DFT results

## Si: silicon with 1 C, 1 F and 1 H added, and 2 Si removed, structure 2de668
PBEsol results
energy referenced to the starting point: 0.10 eV

## HfO2: polar orthorhombic HfO2 with 1 N, 1 Ti and 1 H added, and 1 Hf and 2 O removed, in charge state +2, structure 6aff81
PBEsol results
energy referenced to the starting point: -0.54 eV

## AlN: AlN with 5 N added, in charge state +2, structure dee68a
PBEsol results
energy referenced to the starting point: -0.64 eV

## Al2O3: α-Al2O3 with 3 H added, in charge state +1, structure d5c7b5
r2SCAN results
energy referenced to the starting point: -2.79 eV

## SiO2: α-quartz with 1 F, 2 Ge and 2 O added, and 2 Si removed, in charge state −1, structure 7e777a
PBEsol results
energy referenced to the starting point: -0.80 eV

## In2O3: In2O3 with 3 O removed, in charge state +2, structure 61d4c4
r2SCAN results
energy referenced to the starting point: 0.11 eV

## MoS2: monolayer MoS2 with 1 Cl and 1 H added, and 1 S removed, structure e532cb
PBEsol results
energy referenced to the starting point: -0.36 eV

## TiN(001) surface structure no. 775734 (added atoms: 1 N, 1 O, 2 H)
PBEsol results
energy referenced to the starting point: -0.45 eV

## InP: InP with 2 C and 2 O added, and 1 In and 1 P removed, in charge state −2, structure c88443
r2SCAN results
energy referenced to the starting point: -0.54 eV

## C: diamond with 1 N, 2 Si and 1 H added, and 4 C removed, in charge state −1, structure 010ef3
r2SCAN results
energy referenced to the starting point: -0.38 eV

## GaN: GaN with 2 N added, in charge state +1, structure 485e48
PBEsol results
energy referenced to the starting point: -0.72 eV

## CdTe: CdTe with 1 In and 1 P added, and 1 Cd and 2 Te removed, in charge state −2, structure 7f0e36
PBEsol results
energy referenced to the starting point: -0.46 eV

## Ge: germanium with 1 O, 2 P and 1 H added, and 2 Ge removed, in charge state +1, structure 469e57
PBEsol results
energy referenced to the starting point: 0.68 eV

## SiC: 4H-SiC with 2 C and 1 O added, and 1 Si removed, in charge state −1, structure 74d7f4
r2SCAN results
energy referenced to the starting point: -0.41 eV